Computed values

Mg₆O₈Sn (Fm3̄m, No. 225) was studied in TASK, where its effective mass of electrons equals 0.44 m0. KMgNaS₄Si (I222, No. 23) was studied in DFT (PBEsol), where its effective mass of electrons equals 0.28 m0. Ag3SF (R3) was studied in DFT (r2SCAN), where its effective mass of electrons equals 0.29 m0. Within r2SCAN+D3(BJ), SiGeSe4O12 (P-1) (remark: doubtful) is found to have an effective mass of electrons of 1.32 m0. Within DFT (r2SCAN), CsLi₂RbTe₂ (P4mm, No. 99) is found to have an effective mass of electrons of 0.27 m0. IrRbTe₂ (P6₃/mmc, No. 194) was studied in hybrid DFT (HSE06), where its effective mass of electrons equals 0.25 m0. Within DFT (r2SCAN), Br₂Cl₂Li₂Zn (Cmm2, No. 35) is found to have an effective mass of electrons of 0.41 m0. Within r2SCAN+rVV10, AgCsRbSb (P2₁/m, No. 11) (remark: doubtful) is found to have an effective mass of electrons of 0.43 m0. BaClF₅Si (I4mm, No. 107) was studied in DFT (PBEsol), where its effective mass of electrons equals 0.55 m0. TlSrSCl (R3m) was studied in DFT (PBEsol), where its effective mass of electrons equals 0.32 m0. Within DFT (PBEsol), Hg₂MgTe₅Zn₂ (Imm2, No. 44) is found to have an effective mass of electrons of 0.04 m0. Within DFT (PBEsol), MgPb₃S₃Se (R3m, No. 160) is found to have an effective mass of electrons of 0.25 m0. Cd2Hg2S3Te (Pc) was studied in r2SCAN+D4, where its effective mass of electrons equals 0.07 m0. AgF₆RbZr (P312, No. 149) was studied in SCAN, where its effective mass of electrons equals 0.72 m0. AlNaTe₂ (I4̄2d, No. 122) was studied in DFT (r2SCAN), where its effective mass of electrons equals 0.23 m0. Within optB88-vdW, HfPt₂Se₅Te (Cm, No. 8) (remark: doubtful) is found to have an effective mass of electrons of 0.83 m0. AlB₄P₄Sb (I4̄, No. 82) was studied in DFT (PBEsol), where its effective mass of electrons equals 0.34 m0. GaInSSe (Cm, No. 8) was studied in DFT (LDA) (remark: doubtful: it relaxed to a cell whose proportions differ from the given one's by over 8%), where its effective mass of electrons equals 0.21 m0. MgCdAs4 (P2221) (2 + 2 superlattice) was studied in DFT (PBEsol), where its effective mass of electrons equals 0.24 m0. ordered Ba₀.₈Ca₀.₂Te (R3̄m, No. 166) was studied in DFT (r2SCAN), where its effective mass of electrons equals 0.38 m0. La₂O₆SnSr (R3̄, No. 148) was studied in DFT (r2SCAN), where its effective mass of electrons equals 0.53 m0. Ba₂La₂O₂S₂Se (C2/m, No. 12) was studied in r2SCAN+D3(BJ)-ATM, where its effective mass of electrons equals 0.74 m0. In₂N₄ScY (P4/mmm, No. 123) was studied in hybrid DFT (HSE06), where its effective mass of electrons equals 0.11 m0. Hf₂NbS₁₂V₅ (P1, No. 1) was studied in r2SCAN-L (remark: doubtful), where its effective mass of electrons equals 1.49 m0. Within HISS, In3AlP3Sb (R3m) is found to have an effective mass of electrons of 0.17 m0. Br₂ClHRb₄ (P2/m, No. 10) was studied in N12-SX (remark: doubtful), where its effective mass of electrons equals 1.28 m0. S₅Sn₃Te (P31m, No. 157) was studied in mTASK, where its effective mass of electrons equals 0.46 m0. Within DFT (PBEsol), Cl₂LiTl (Cmcm, No. 63) is found to have an effective mass of electrons of 0.54 m0. Within DFT (PBEsol), O₈SeTe₃ (Pm, No. 6) is found to have an effective mass of electrons of 0.90 m0. Within TASK, In₂S₂Te (I4₁md, No. 109) is found to have an effective mass of electrons of 0.35 m0. Fr₂I₂K₂O (I4/mmm, No. 139) was studied in r2SCAN+D3(BJ)-ATM, where its effective mass of electrons equals 0.32 m0. NaO₈S₂Sc (P3̄m1, No. 164) was studied in TASK (remark: doubtful), where its effective mass of electrons equals 1.47 m0.